Task: estimate the r2SCAN+rVV10 result for the band of the wag of CH2 bonded to C and Si (mixed with the rock of CH3 bonded to C; one mode per cell) at the reacting site after the step Si-H* + Si(nPr)Cl3 → Si-Si(nPr)Cl2* + HCl on H-passivated Si(100)-2×1 surface made up of H–Si–Si–H dimers (1.2 nm² cell) (remark: the product may have lower forms).
Answer: harmonic vibrational wavenumber ν̃ 1207 1/cm and ν̃_harm with H replaced by ²H 1007 1/cm

Task: estimate the rev-vdW-DF2 result for the band of the umbrella of CH3 bonded to Si (2 modes per cell) at the reacting site after the step O-H* + O-SiMe2(NMe2)* → (O)2SiMe2* + HNMe2 (earlier: SiMe2(NMe2)2 binds at O-H and loses NMe2 as HNMe2) on a-SiO2 (4.1 OH/nm²) (1.5 nm² cell) (remark: such values missed their lab check in r2SCAN+rVV10; one small patch, and a learned potential made the glass; the product may have lower forms).
Answer: intensity-weighted band centre (harmonic) 1249 1/cm